First-principles data

At the GGA-PBEsol level, a 4-atom Ir cluster on bare TiN(111), ending in Ti (lowest form found, unreacted with the surface) (remark: the same calculation in r2SCAN+rVV10 missed its lab check; includes a change of the slab's own moment; a larger cell may hold a lower, longer shape; the program warned about an electronic state; the slab's magnetism may be an artefact) shows a cluster binding energy per atom vs. separated adatoms on the surface (positive = bound) of 0.05 eV and an energy cost of splitting off one atom as an isolated adatom of 0.08 eV. According to rev-vdW-DF2, a 5-atom copper cluster adsorbed on the (2×1)-reconstructed Si(100) surface passivated by one OH and one H per dimer, with all OH aligned on one side of the row (lowest-energy geometry found, no chemical reaction with the support) (remark: the same calculation in r2SCAN+rVV10 missed its lab check; an atom lies within the surface; includes the cost of raising sunken adatoms to the surface; rests on an intact structure that is metastable against reacting with the surface) has a cluster binding energy per atom vs. separated adatoms on the surface (positive = bound) of 0.63 eV. At the GGA-PBEsol level, a supported Ru4 cluster on SiO₂(101) in the α-cristobalite phase (NH₂ density 4.9 nm⁻²) (lowest-energy geometry found, no chemical reaction with the support) (remark: the same calculation in r2SCAN+rVV10 missed its lab check; may include a change of the surface itself; an atom lies within the surface; includes the cost of raising sunken adatoms to the surface; the surface is metastable, as it has a lower form; the flat form isn't level) shows a cluster binding energy per atom vs. separated adatoms on the surface (positive = bound) of 1.05 eV.